Computed values

When alpha-anhydrous cadmium sulfate is calculated with HSE06@PBE, the computed largest spacing between adjacent energy levels near the Fermi level is 5.212 eV and the computed E<sub>LUMO</sub> − E<sub>HOMO</sub> is 5.212 eV. When tantalum incorporated on the niobium sublattice (3-fold site) in KLiNb<sub>2</sub>O<sub>6</sub> (P1, no. 1) (on 1 of 6 sublattice sites) is calculated with DFT-PBE, the computed largest spacing between adjacent energy levels near the Fermi level is 4.018 eV and the computed E<sub>LUMO</sub> − E<sub>HOMO</sub> is 4.018 eV. We ran DFT (LDA) on Pb5S3SeTe (R3m) and found that its computed largest spacing between adjacent energy levels near the Fermi level is 0.265 eV and its computed E<sub>LUMO</sub> − E<sub>HOMO</sub> is 0.265 eV. When GaAlN2 (P3m1) is calculated with r2SCANh, the computed largest spacing between adjacent energy levels near the Fermi level is 4.128 eV and the computed E<sub>LUMO</sub> − E<sub>HOMO</sub> is 4.128 eV. We ran PBE+D3(BJ) on Te substituting for Br in SbSBr (Pnma) (1 in 8) and found that its computed largest spacing between adjacent energy levels near the Fermi level is 0.921 eV and its computed E<sub>LUMO</sub> − E<sub>HOMO</sub> is 0.000 eV. Experimentally, undoped SbSBr (Pnma) has an optical gap of 2.2 eV (approximate, light absorption). When 2H-carborundum is calculated with DFT (LDA), the computed largest spacing between adjacent energy levels near the Fermi level is 2.190 eV and the computed E<sub>LUMO</sub> − E<sub>HOMO</sub> is 2.190 eV. As measured, it has a band gap of 3.3 eV (2H, 298 K, indirect, approximate). When ordered Ge<sub>2.5</sub>Si<sub>0.5</sub>N<sub>4</sub> (I-4, no. 82) is calculated with DFT-PBEsol, the computed largest spacing between adjacent energy levels near the Fermi level is 2.285 eV and the computed E<sub>LUMO</sub> − E<sub>HOMO</sub> is 2.285 eV. We ran hybrid DFT (HSE06) on boron incorporated on the silicon sublattice in ordered Ge<sub>0.5</sub>Si<sub>0.5</sub>O<sub>2</sub> (Cmmm, no. 65) (on 1 of 4 sublattice sites) and found that its computed largest spacing between adjacent energy levels near the Fermi level is 3.572 eV, its computed E<sub>LUMO</sub> − E<sub>HOMO</sub> is 0.168 eV, its net spin magnetisation per cell is 0.997 μ_B and its largest local spin magnetic moment μ<sub>spin</sub> is 0.296 μ_B.